formula & space group & case & functional & density of states within about 0.4 eV of the Fermi level [states/eV per atom] \\
\hline
rhombohedral Pd4HfSc3 & R-3m & Zr_Hf, 1 in every 4 substituted & OFR2 & 0.756 \\
tetragonal SnIn2Mg9 & P4/mmm & - & HSE03 & 0.349 \\